DFT results

We ran transition-state theory with Eckart tunneling on PW6B95-D3(BJ)//ωB97X-D3(BJ) on the gas-phase ligand exchange NbBr5 + Si2H6 → NbHBr4 + SiH3SiH2Br (remark: not checked against measurements) and found that its log10 of the rate constant in cm³ molecule⁻¹ s⁻¹ (100 °C, high-pressure limit) is -22.3, its log10 of the rate constant in cm³ molecule⁻¹ s⁻¹ (200 °C, high-pressure limit) is -20.7, its log10 of the rate constant in cm³ molecule⁻¹ s⁻¹ (300 °C, high-pressure limit) is -19.6 and its log10 of the rate constant in cm³ molecule⁻¹ s⁻¹ (400 °C, high-pressure limit) is -18.9.